| formula | symmetry | system | method | remark | result | measured |
|---|---|---|---|---|---|---|
| RbSbF4 | C2 | on the lattice of CsSbF4 | r2SCAN meta-GGA | - | Hill-averaged shear modulus GH 5.08 GPa; VRH Young's modulus 11.28 GPa; Voigt-Reuss-Hill Poisson ratio ν_VRH 0.111; vL (polycrystal) 1.790 km s⁻¹; polycrystalline transverse sound velocity 1.185 km s⁻¹ | - |
| Ga₃Se₂S | P3m1 | at p = 3 GPa | rev-vdW-DF2 | - | Hill-averaged shear modulus GH 28.90 GPa; VRH Young's modulus 73.25 GPa; c11 115.0 GPa; c12 36.24 GPa; c13 26.83 GPa | - |
| Co5Ga4Al | P4/mmm | - | PET-OMat-S (machine-learned potential) | - | Hill-averaged shear modulus GH 66.06 GPa; VRH Young's modulus 175.7 GPa; c11 211.9 GPa; c12 152.7 GPa; c13 150.3 GPa; c33 215.6 GPa | - |
| vanadium(III) nitride | I4₁md | - | r2SCAN meta-GGA | - | Hill-averaged shear modulus GH 288.5 GPa; VRH Young's modulus 681.6 GPa; c11 831.5 GPa; c12 139.7 GPa; c13 144.2 GPa; c33 696.7 GPa | VN (Fm-3m): shear modulus 159 GPa (isotropic average); VN (cubic, Fm-3m): Young's modulus 380 GPa (298 K) |
| MgHg₂Be₂Se₅ | I-4m2 | - | PET-OMAD-S (machine-learned potential) | - | Hill-averaged shear modulus GH 18.37 GPa; VRH Young's modulus 49.86 GPa; c11 89.79 GPa; c12 30.60 GPa; c13 49.71 GPa; c33 87.62 GPa | - |
| URuAl5 | P4/mmm | - | MACE-MPA-0 (machine-learned potential) | not the ground state | Hill-averaged shear modulus GH 75.50 GPa; VRH Young's modulus 183.3 GPa; c11 194.4 GPa; c12 41.67 GPa; c13 71.20 GPa; c33 208.9 GPa | - |
| MnRhNi6 | Fmmm | - | MACE-MPA-0 (machine-learned potential) | - | Hill-averaged shear modulus GH 88.94 GPa; VRH Young's modulus 231.3 GPa; Voigt-Reuss-Hill Poisson ratio ν_VRH 0.300; vL (polycrystal) 5.872 km s⁻¹; polycrystalline transverse sound velocity 3.137 km s⁻¹; Debye characteristic temperature from elastic data 459.4 K | - |
| NaNiTl₂F₆ | I4/mmm | - | SevenNet-0 (machine-learned potential) | doubtful | Hill-averaged shear modulus GH 14.89 GPa; VRH Young's modulus 40.94 GPa; Voigt-Reuss-Hill Poisson ratio ν_VRH 0.375; vL (polycrystal) 3.292 km s⁻¹; polycrystalline transverse sound velocity 1.473 km s⁻¹; Debye characteristic temperature from elastic data 202.3 K | - |
| Ta₆FeBi₂ | P-62m | in the unit cell of Ta₆FeSb₂ | MACE-MPA-0 (machine-learned potential) | - | Hill-averaged shear modulus GH 67.02 GPa; VRH Young's modulus 183.8 GPa; c11 305.6 GPa; c12 207.9 GPa; c13 200.5 GPa; c33 311.3 GPa | - |
| CuHgTlTe₃ | Cm | in the unit cell of CuHgInTe₃ | MACE-MPA-0 (machine-learned potential) | - | Hill-averaged shear modulus GH 11.94 GPa; VRH Young's modulus 32.59 GPa; Voigt-Reuss-Hill Poisson ratio ν_VRH 0.364; vL (polycrystal) 2.808 km s⁻¹; polycrystalline transverse sound velocity 1.297 km s⁻¹; Debye characteristic temperature from elastic data 135.3 K | - |
| TaWIrRh₅ | Amm2 | - | PET-OMat-S (machine-learned potential) | - | Hill-averaged shear modulus GH 136.9 GPa; VRH Young's modulus 352.1 GPa; Voigt-Reuss-Hill Poisson ratio ν_VRH 0.286; vL (polycrystal) 5.473 km s⁻¹; polycrystalline transverse sound velocity 2.998 km s⁻¹; Debye characteristic temperature from elastic data 407.2 K | - |
| MgCu2SiSSe3 | P1 | P1 order with 50% unlike pairs | SevenNet-l3i5 (machine-learned potential) | - | Hill-averaged shear modulus GH 22.21 GPa; VRH Young's modulus 59.63 GPa; max. Γ phonon freq. (computed cell) 460.8 cm-1; energy relative to the Cm ordering with 67% unlike pairs 10.90 meV atom⁻¹; Voigt-Reuss-Hill Poisson ratio ν_VRH 0.343; vL (polycrystal) 4.642 km s⁻¹ | - |